Relaxed structures from a DFT study of an O vacancy holding one H in amorphous In-Ga oxide (In:Ga = 1:2)

They can include metastable forms and reference structures, such as a clean host or a free molecule. Learned potentials proposed many of the starting structures, and made any amorphous part.

A periodic cell (Ga48HIn24O107, net moment 1 μB), relaxed in r2SCAN:
180
Lattice="13.1128 0 0 0 13.1128 0 0 0 13.1128" pbc="T T T"
Ga 6.21 8.599 0.094
O 7.834 11.815 0.092
Ga 2.037 6.94 0.242
O 2.041 11.032 0.345
In 12.881 3.954 0.532
In 7.071 5.054 0.528
O 11.346 7.152 0.477
In 11.724 10.586 0.52
O 10.802 4.138 0.563
O 3.415 5.807 0.622
Ga 1.09 12.645 0.634
O 8.202 3.27 0.759
O 7.837 9.112 0.812
O 2.981 2.752 0.934
In 9.407 7.768 0.906
O 5.853 0.723 1.119
In 11.297 0.91 1.052
O 4.78 8.785 1.219
In 3.994 10.968 1.344
O 12.969 2.09 1.537
O 1.101 7.82 1.52
Ga 4.179 1.47 1.557
O 10.271 9.658 1.714
In 8.7 11.096 1.849
Ga 12.542 7.071 1.851
Ga 9.594 3.832 2.011
O 3.382 12.991 1.982
In 3.831 4.363 2.102
O 13.037 5.315 2.088
O 10.727 12.37 2.24
O 8.253 5.289 2.335
O 12.871 10.435 2.336
O 10.183 2.131 2.399
O 5.529 5.763 2.382
O 5.804 11.265 2.518
O 0.64 12.896 2.47
Ga 4.795 7.571 2.64
O 8.181 12.991 2.619
Ga 6.389 13.051 2.741
O 4.724 2.63 2.941
O 9.625 7.537 3.002
In 1.299 9.193 3.043
O 2.905 10.445 3.061
Ga 0.189 1.514 3.295
O 12.345 8.054 3.417
Ga 12.161 11.761 3.429
O 3.2 7.338 3.451
O 2.374 4.163 3.59
Ga 0.634 4.7 3.598
Ga 10.659 8.985 3.608
O 10.378 4.658 3.669
In 2.323 12.411 3.718
In 9.697 0.742 3.829
Ga 6.751 5.247 3.763
O 8.161 10.243 3.789
O 6.013 8.389 3.858
Ga 9.225 6.098 4.018
Ga 6.314 10.231 3.951
O 12.844 3.165 4.092
O 11.915 0.492 4.291
O 1.795 1.331 4.329
O 7.087 3.5 4.261
O 5.869 0.524 4.414
O 10.763 10.732 4.416
Ga 5.643 2.353 4.622
Ga 2.566 2.866 4.922
Ga 11.267 3.597 4.929
O 0.472 5.899 4.909
O 0.273 11.498 5
Ga 9.071 11.128 5.111
O 5.542 5.861 5.212
O 1.476 8.636 5.198
Ga 2.954 7.468 5.255
O 8.573 12.862 5.335
O 9.995 2.332 5.355
O 10.61 8.227 5.44
O 4.26 3.234 5.579
Ga 6.014 7.617 5.577
In 12.621 7.604 5.557
O 6.029 11.075 5.577
O 2.824 11.811 5.574
H 9.163 6.045 5.651
In 8.293 3.146 6.024
O 4.395 8.367 6.078
In 12.595 12.963 6.216
O 2.74 5.938 6.277
Ga 6.828 13.11 6.253
O 6.64 1.938 6.425
O 1.64 3.454 6.433
Ga 4.315 4.975 6.351
Ga 4.41 11.511 6.352
O 11.987 4.295 6.461
In 1.426 10.331 6.461
Ga 0.887 5.151 6.581
O 7.315 7.896 6.816
O 9.108 10.367 6.815
Ga 10.667 9.22 7.022
O 12.535 9.111 7.127
O 7.55 4.613 7.199
O 5.018 13.002 7.216
O 13.048 6.502 7.427
O 10.888 12.817 7.456
O 13.01 1.294 7.616
O 3.483 10.402 7.552
In 8.531 6.31 7.819
O 7.733 12.528 7.833
Ga 4.53 8.886 7.917
Ga 7.759 9.398 7.917
Ga 1.28 2.453 7.97
O 4.852 4.7 8.045
O 1.013 11.57 8.084
O 9.564 8.13 8.197
In 6.25 3.195 8.28
Ga 11.719 4.219 8.251
Ga 9.446 11.797 8.324
O 6.042 9.856 8.387
O 4.395 7.24 8.616
O 1.694 8.868 8.612
Ga 4.125 0.628 8.665
Ga 11.512 0.904 8.75
O 2.74 1.747 8.671
O 8.166 2.353 8.708
O 10.033 4.98 8.655
Ga 0.153 7.853 8.672
O 0.424 3.973 8.775
O 10.903 10.478 8.768
O 11.04 2.631 9.053
Ga 2.455 10.702 9.203
O 5.564 1.53 9.441
Ga 9.399 3.408 9.455
Ga 5.424 5.848 9.492
O 8.537 10.254 9.452
In 12.697 11.122 9.539
In 7.476 0.532 9.587
O 7.248 6.577 9.614
Ga 10.133 9.006 9.792
O 9.508 13.032 9.837
O 11.895 8.319 9.92
O 3.692 12.308 9.873
O 3.754 9.599 10.038
O 0.978 6.718 10.089
In 2.904 7.649 10.12
O 12.105 13.027 10.212
O 6.075 4.094 10.252
In 5.434 10.674 10.309
O 1.275 10.831 10.682
In 0.848 4.688 10.751
O 4.337 6.309 10.944
O 6.768 12.126 10.857
O 11.703 5.349 11.082
Ga 5.593 2.65 11.303
O 9.233 3.565 11.26
O 2.845 3.965 11.301
Ga 7.814 7.118 11.284
O 9.208 8.407 11.321
Ga 10.625 12.782 11.333
O 6.481 9.32 11.534
In 8.289 10.472 11.647
Ga 3.503 12.938 11.648
In 12.431 7.281 11.69
O 7.095 1.479 11.758
O 4.172 1.572 11.822
O 10.354 11.046 11.917
O 0.553 2.995 12.008
Ga 10.264 4.904 12.09
O 2.422 8.271 12.14
Ga 4.089 5.016 12.159
Ga 1.43 9.823 12.224
Ga 2.358 2.417 12.302
O 1.979 0.512 12.434
O 10.059 1.028 12.484
Ga 8.655 2.236 12.46
O 12.819 9.261 12.453
O 8.877 6.057 12.553
O 6.513 6.854 12.648
O 4.723 11.836 12.556
O 0.709 5.848 12.658
Ga 6.422 12.874 12.665
O 5.425 3.944 12.876
O 12.448 12.513 13.095

A periodic cell (Ga48HIn24O107, net moment 1 μB), relaxed in HSE06:
180
Lattice="13.1128 0 0 0 13.1128 0 0 0 13.1128" pbc="T T T"
Ga 6.223 8.6 0.102
O 7.816 11.779 0.09
Ga 2.039 6.941 0.239
O 2.045 11.04 0.331
In 12.858 3.959 0.541
In 7.07 5.06 0.507
O 11.35 7.173 0.486
In 11.721 10.579 0.517
O 10.793 4.154 0.576
O 3.399 5.788 0.615
Ga 1.076 12.636 0.624
O 8.199 3.289 0.729
O 7.844 9.077 0.843
O 3.003 2.751 0.932
In 9.416 7.761 0.925
O 5.864 0.721 1.124
In 11.28 0.906 1.053
O 4.797 8.792 1.227
In 3.991 10.982 1.349
O 12.927 2.097 1.543
O 1.116 7.816 1.529
Ga 4.198 1.476 1.562
O 10.273 9.666 1.716
Ga 12.555 7.076 1.848
In 8.679 11.061 1.844
Ga 9.572 3.832 2.004
O 3.423 12.999 2.013
In 3.821 4.367 2.103
O 13.03 5.317 2.089
O 8.231 5.295 2.312
O 12.87 10.447 2.334
O 10.73 12.388 2.254
O 10.132 2.119 2.375
O 5.502 5.775 2.39
O 5.79 11.26 2.534
O 0.656 12.91 2.462
O 8.177 12.945 2.618
Ga 4.799 7.588 2.652
Ga 6.389 13.038 2.741
O 4.726 2.648 2.934
O 9.652 7.532 3.006
In 1.294 9.2 3.033
O 2.872 10.468 3.038
Ga 0.184 1.522 3.288
O 12.367 8.064 3.414
Ga 12.158 11.769 3.422
O 3.208 7.373 3.465
O 2.36 4.166 3.58
Ga 0.624 4.707 3.598
Ga 10.682 8.984 3.607
O 10.342 4.644 3.665
Ga 6.745 5.265 3.743
In 2.328 12.434 3.708
In 9.682 0.732 3.804
O 8.157 10.241 3.797
O 6.008 8.398 3.881
Ga 9.223 6.104 4.021
Ga 6.316 10.235 3.963
O 12.831 3.176 4.084
O 11.909 0.511 4.277
O 1.787 1.348 4.321
O 7.066 3.518 4.251
O 5.894 0.544 4.407
O 10.765 10.729 4.405
Ga 5.635 2.363 4.611
Ga 2.554 2.878 4.921
Ga 11.252 3.598 4.922
O 0.465 5.908 4.905
O 0.251 11.534 5.018
Ga 9.08 11.121 5.109
O 5.561 5.864 5.217
O 1.483 8.663 5.203
O 9.974 2.337 5.328
Ga 2.965 7.492 5.264
O 8.585 12.855 5.322
O 10.645 8.228 5.436
O 2.837 11.809 5.548
O 4.251 3.241 5.563
Ga 6.026 7.614 5.59
In 12.646 7.621 5.566
O 6.024 11.091 5.576
H 9.184 6.043 5.658
In 8.278 3.164 5.974
O 4.41 8.353 6.101
Ga 6.836 0.005 6.248
In 12.545 13 6.191
Ga 4.327 4.979 6.338
O 2.752 5.939 6.253
O 6.653 1.949 6.421
O 1.63 3.462 6.436
In 1.43 10.377 6.428
Ga 4.41 11.515 6.359
O 11.972 4.295 6.452
Ga 0.904 5.166 6.565
O 7.329 7.89 6.827
O 9.129 10.359 6.814
Ga 10.674 9.201 7.025
O 12.536 9.101 7.145
O 7.609 4.59 7.219
O 5.016 13.004 7.216
O 13.08 6.504 7.42
O 3.475 10.392 7.537
O 10.896 12.803 7.474
O 13.015 1.276 7.615
In 8.54 6.304 7.839
O 7.744 12.533 7.823
Ga 4.526 8.885 7.939
Ga 7.761 9.399 7.913
Ga 1.273 2.454 7.972
O 4.898 4.706 8.017
O 1.034 11.54 8.092
Ga 11.716 4.202 8.236
O 9.574 8.122 8.196
In 6.27 3.191 8.281
Ga 9.447 11.783 8.336
O 6.044 9.847 8.395
O 2.734 1.73 8.638
O 4.394 7.236 8.632
Ga 4.124 0.623 8.672
O 10.049 4.979 8.674
Ga 0.159 7.837 8.688
O 1.701 8.84 8.657
Ga 11.519 0.901 8.75
O 8.149 2.345 8.765
O 0.402 3.946 8.799
O 10.919 10.47 8.803
O 11.022 2.617 9.02
Ga 2.445 10.663 9.198
O 5.568 1.526 9.43
O 8.543 10.255 9.434
Ga 9.401 3.408 9.452
Ga 5.422 5.84 9.492
In 12.707 11.15 9.524
In 7.467 0.517 9.579
O 7.255 6.56 9.622
Ga 10.147 8.99 9.788
O 9.491 13.007 9.847
O 11.888 8.268 9.928
O 3.698 12.306 9.884
O 3.772 9.588 10.016
O 0.987 6.692 10.098
In 2.905 7.635 10.128
O 6.054 4.083 10.24
O 12.092 13.028 10.216
In 5.434 10.671 10.308
O 1.265 10.817 10.675
In 0.833 4.681 10.765
O 4.33 6.291 10.941
O 6.759 12.123 10.852
O 11.71 5.342 11.118
Ga 5.596 2.64 11.295
O 9.251 3.557 11.259
O 2.825 3.962 11.306
Ga 7.825 7.117 11.283
O 9.191 8.423 11.301
Ga 10.611 12.778 11.334
O 6.48 9.351 11.558
In 8.29 10.482 11.62
Ga 3.507 12.947 11.648
In 12.434 7.271 11.701
O 7.089 1.47 11.764
O 4.163 1.581 11.806
O 10.34 11.055 11.936
O 0.553 3.009 12.04
Ga 10.258 4.899 12.097
O 2.417 8.273 12.136
Ga 4.079 5.002 12.155
Ga 1.425 9.823 12.221
Ga 2.356 2.42 12.313
O 1.986 0.516 12.448
Ga 8.651 2.234 12.448
O 10.054 1.025 12.485
O 8.887 6.069 12.547
O 12.82 9.256 12.463
O 6.526 6.861 12.64
O 4.719 11.855 12.572
O 0.702 5.861 12.67
Ga 6.424 12.864 12.67
O 5.435 3.954 12.859
O 12.436 12.505 13.108
